DFT results

crystal; space group; system; theory; calculated maximum bandgap in the neighbourhood of the Fermi energy [eV]; calculated HOMO-LUMO gap [eV]
InGa3PAs3; Pmm2; neutral Ga vacancy (next to 4 As), 32-atom cell; vdW-DF-cx; 0.434; 0.000
tetragonal Ga2S2Se; I4_1md, No. 109; -; DFT-HSE06; 3.440; 3.440